Simulation summary

Compound & Case & Method & Result \\
\hline
aqueous-phase [WO(C2O4)(OH)2(H2O)] & distorted octahedral, singlet, ligand bound by 2 carboxyl O; ligand, in any protonation state: oxalate & ωB97M-V/SMD//B3LYP-D4 with no outer waters & HOMO energy level (E_HOMO) -10.588 eV; LUMO level (possibly a diffuse orbital) -0.440 eV; implicit solvation energy -177.1 kJ mol⁻¹; molecular electric dipole moment 15.43 D \\
aqueous-phase [Sn(OH)2(H2O)] & distorted trigonal pyramidal, singlet & ωB97M-V/SMD//B3LYP-D4 with no outer waters & HOMO energy level (E_HOMO) -8.997 eV; LUMO level (possibly a diffuse orbital) 0.815 eV; implicit solvation energy -107.4 kJ mol⁻¹; molecular electric dipole moment 7.60 D \\
aqueous-phase [Hf(CO3)(OH)2(H2O)3] & pentagonal bipyramidal, singlet, ligand bound by 2 O; ligand, in any protonation state: carbonate & ωB97M-V/SMD//B3LYP-D4 with no outer waters & HOMO energy level (E_HOMO) -10.246 eV; LUMO level (possibly a diffuse orbital) 0.534 eV; implicit solvation energy -319.9 kJ mol⁻¹; molecular electric dipole moment 25.97 D \\
aqueous [Ti(C7H5O2)(OH)3(H2O)2] & distorted octahedral, singlet, ligand bound by 1 carboxyl O; ligand, in any protonation state: benzoate & ωB97M-V/SMD//B3LYP-D4 with no outer waters & HOMO energy level (E_HOMO) -9.547 eV; LUMO level (possibly a diffuse orbital) 0.245 eV; implicit solvation energy -128.8 kJ mol⁻¹; molecular electric dipole moment 8.02 D \\
hydrated C2O4²⁻ ion in solution & singlet; ligand, in any protonation state: oxalate & ωB97M-V/SMD//B3LYP-D4 with no outer waters & HOMO energy level (E_HOMO) -8.676 eV; LUMO level (possibly a diffuse orbital) 1.176 eV; implicit solvation energy -932.7 kJ mol⁻¹; μ about the COM 0.00 D \\
[Bi(NO3)(H2O)7]²⁺ in aqueous solution & square antiprismatic, singlet, ligand bound by 1 O; ligand, in any protonation state: nitrate & ωB97M-V/SMD//B3LYP-D4 with no outer waters & HOMO energy level (E_HOMO) -10.468 eV; LUMO level (possibly a diffuse orbital) 0.313 eV; implicit solvation energy -1024.4 kJ mol⁻¹; μ about the COM 21.10 D \\
Sb(HPO4)(OH)2(H2O)⁻ (aq) & seesaw, singlet, ligand bound by 1 phosphoryl O, protonated at phosphoryl O; ligand, in any protonation state: phosphate & ωB97M-V/SMD//B3LYP-D4 with no outer waters & HOMO energy level (E_HOMO) -9.867 eV; LUMO level (possibly a diffuse orbital) 0.856 eV; implicit solvation energy -417.2 kJ mol⁻¹; μ about the COM 24.47 D \\
[Ru(C3H4N2)(OH)(H2O)4]²⁺ in aqueous solution & octahedral, doublet, ligand bound by 1 ring N, protonated at ring N; ligand, in any protonation state: pyrazole & ωB97M-V/SMD//B3LYP-D4 with no outer waters & HOMO energy level (E_HOMO) -9.442 eV; LUMO level (possibly a diffuse orbital) -0.953 eV; implicit solvation energy -903.3 kJ mol⁻¹; μ about the COM 10.17 D \\
aqueous [Cd(C2H7NO)(H2O)4]²⁺ & octahedral, singlet, ligand bound by 1 alcohol OH and 1 amine N, protonated at coordinated alcohol O; ligand, in any protonation state: ethanolamine & ωB97M-V/SMD//B3LYP-D4 with no outer waters & HOMO energy level (E_HOMO) -10.677 eV; LUMO level (possibly a diffuse orbital) 0.304 eV; implicit solvation energy -847.2 kJ mol⁻¹; μ about the COM 4.14 D \\
aqueous H2P2O7²⁻ & singlet, protonated at phosphoryl O ×2; ligand, in any protonation state: pyrophosphate & ωB97M-V/SMD//B3LYP-D4 with no outer waters & HOMO energy level (E_HOMO) -9.952 eV; LUMO level (possibly a diffuse orbital) 0.912 eV; implicit solvation energy -898.4 kJ mol⁻¹; μ about the COM 10.64 D \\
aqueous-phase [MoOF4(HF)] & S = 0 state in a distorted octahedral environment & ωB97M-V/SMD//B3LYP-D4 with no outer waters & HOMO energy level (E_HOMO) -13.720 eV; LUMO level (possibly a diffuse orbital) -2.368 eV; implicit solvation energy -34.0 kJ mol⁻¹; molecular electric dipole moment 2.71 D \\
TaCl6⁻ (aq) & six-coordinate octahedral, total spin 0 & ωB97M-V/SMD//B3LYP-D4 with no outer waters & HOMO energy level (E_HOMO) -10.427 eV; LUMO level (possibly a diffuse orbital) -1.216 eV; implicit solvation energy -160.3 kJ mol⁻¹; μ about the COM 0.00 D \\
[Au(C6H5N3)(H2O)]+ in water & linear, singlet, ligand bound by 1 ring N, protonated at ring N; ligand, in any protonation state: benzotriazole & ωB97M-V/SMD//B3LYP-D4 with no outer waters & HOMO energy level (E_HOMO) -9.357 eV; LUMO level (possibly a diffuse orbital) 0.089 eV; implicit solvation energy -247.0 kJ mol⁻¹; μ about the COM 2.08 D \\
aqueous [TeOF4(OH)]⁻ & octahedral, singlet & ωB97M-V/SMD//B3LYP-D4 with no outer waters & HOMO energy level (E_HOMO) -11.160 eV; LUMO level (possibly a diffuse orbital) -0.857 eV; implicit solvation energy -236.6 kJ mol⁻¹; μ about the COM 3.28 D \\
[MnCl2(H2O)4]+ in water & oct., mult. = 5 & ωB97M-V/SMD//B3LYP-D4 with no outer waters & HOMO energy level (E_HOMO) -10.965 eV; LUMO level (possibly a diffuse orbital) -2.759 eV; implicit solvation energy -311.8 kJ mol⁻¹; μ about the COM 4.62 D \\
Y(OH)4(H2O)2⁻ (aq) & S = 0 state in a distorted octahedral environment & ωB97M-V/SMD//B3LYP-D4 with no outer waters & HOMO energy level (E_HOMO) -9.940 eV; LUMO level (possibly a diffuse orbital) 0.630 eV; implicit solvation energy -344.5 kJ mol⁻¹; μ about the COM 11.36 D \\
aqueous-phase [Cu(C2H2O2S)(H2O)3] & square pyramidal, doublet, ligand bound by 1 carboxyl O and 1 thiol S; ligand, in any protonation state: thioglycolate & ωB97M-V/SMD//B3LYP-D4 with no outer waters & HOMO energy level (E_HOMO) -8.170 eV; LUMO level (possibly a diffuse orbital) -0.596 eV; implicit solvation energy -183.2 kJ mol⁻¹; molecular electric dipole moment 17.48 D \\
[Ru(C6H12NO4)(H2O)2]²⁺ in aqueous solution & octahedral, doublet, ligand bound by 2 alcohol OH, 1 amine N and 1 carboxyl O, protonated at coordinated alcohol O ×2; ligand, in any protonation state: bicinate & ωB97M-V/SMD//B3LYP-D4 with no outer waters & HOMO energy level (E_HOMO) -10.108 eV; LUMO level (possibly a diffuse orbital) -1.304 eV; implicit solvation energy -965.5 kJ mol⁻¹; μ about the COM 20.53 D \\
[SnCl4]²⁻ in aqueous solution & distorted seesaw, singlet & ωB97M-V/SMD//B3LYP-D4 with no outer waters & HOMO energy level (E_HOMO) -7.841 eV; LUMO level (possibly a diffuse orbital) 0.774 eV; implicit solvation energy -684.0 kJ mol⁻¹; μ about the COM 3.88 D \\
aqueous [Bi(C4H4O6)(H2O)5]⁺ & distorted pentagonal bipyramidal, singlet, ligand bound by 1 alcohol O and 1 carboxyl O, protonated at alcohol O and carboxyl O; ligand, in any protonation state: L-tartrate & ωB97M-V/SMD//B3LYP-D4 with no outer waters & HOMO energy level (E_HOMO) -9.841 eV; LUMO level (possibly a diffuse orbital) 0.574 eV; implicit solvation energy -422.1 kJ mol⁻¹; μ about the COM 14.65 D \\
[ScF6]³⁻ in aqueous solution & six-coordinate octahedral, total spin 0 & ωB97M-V/SMD//B3LYP-D4 with no outer waters & HOMO energy level (E_HOMO) -10.856 eV; LUMO level (possibly a diffuse orbital) 1.059 eV; implicit solvation energy -1868.8 kJ mol⁻¹; μ about the COM 0.01 D \\
aqueous-phase [Hf(HPO4)(OH)2(H2O)3] & pentagonal bipyramidal, singlet, ligand bound by 2 phosphoryl O, protonated at phosphoryl O; ligand, in any protonation state: phosphate & ωB97M-V/SMD//B3LYP-D4 with no outer waters & HOMO energy level (E_HOMO) -10.443 eV; LUMO level (possibly a diffuse orbital) 0.543 eV; implicit solvation energy -316.1 kJ mol⁻¹; molecular electric dipole moment 24.85 D \\
[MoO2Cl(OH)2]²⁻ in aqueous solution & trigonal bipyramidal, doublet & ωB97M-V/SMD//B3LYP-D4 with no outer waters & HOMO energy level (E_HOMO) -7.099 eV; LUMO level (possibly a diffuse orbital) 0.861 eV; implicit solvation energy -857.7 kJ mol⁻¹; μ about the COM 4.29 D \\
[Si(C6H4O2)3]²⁻ in aqueous solution & octahedral, singlet, ligand bound by 6 phenolic O; ligand, in any protonation state: catecholate & ωB97M-V/SMD//B3LYP-D4 with no outer waters & HOMO energy level (E_HOMO) -7.431 eV; LUMO level (possibly a diffuse orbital) 1.044 eV; implicit solvation energy -678.0 kJ mol⁻¹; μ about the COM 0.09 D \\